First-principles data

| formula | case | method | remark | principal ⁷⁵As hyperfine value (smallest in size) [MHz] | principal ⁷⁵As hyperfine value (middle in size) [MHz] | principal ⁷⁵As hyperfine value (largest in size) [MHz] |
|---|---|---|---|---|---|---|
| GaAs | pair made of a vacancy on the As sublattice and Zn replacing Ga, charge +1, spin 1/2, about Cs symmetry, nucleus: As with 4 Ga at 2.45 to 2.47 Å, 2.46 Å from the atom with the most spin, mean of 2 alike | HSE06 | this charge is never the stable one; the isotropic part lacks core polarization; in a test radical the isotropic part was over 25% off the all-electron value | 16.8 | 20.1 | 56.1 |